Calculated properties

We ran BEEF-vdW on Mg2MnSe3 [Imm2, No. 44] and found that its conduction-band effective mass is 1.75 mₑ.